Calculated properties

When Co3Zn2B2 [#65] is calculated with MACE-MPA-0 (machine-learned potential) (remark: without LO-TO splitting), the highest-frequency Γ mode without LO–TO splitting is 860 cm-1. When Tl2CrFCl3 [#71] is calculated with vdW-DF2, the volume per atom is 26.3 Å^3/atom. We ran PBEsol+DMFT on PVO4 [#63] and found that its largest local d moment surviving at long times in the paramagnet is 1.942 μB and its largest instantaneous d-shell moment m_inst is 2.121 μB. We ran EAM (force field) on Pt2Cu7 [#71] and found that its frequency of the lowest Γ-point optical mode (negative values denote imaginary frequencies) is 32.37 cm-1.